## Si(100)-(2×1), with one H on each dimer atom, then modified (H replaced by F: 6.8 per nm²), recoil ejection of SiF from the surface, kick along the outward normal to the group SiF as a whole, which has 3 Si-Si bonds to the surface and whose Si lies 1.51 Å below the highest atom, 1.18 nm² cell at 0 K
r²SCAN results
remark: this method missed its lab check on differences between elements' cohesive energies
frozen-fragment dissociation energy for loss of neutral SiF: 6.28 eV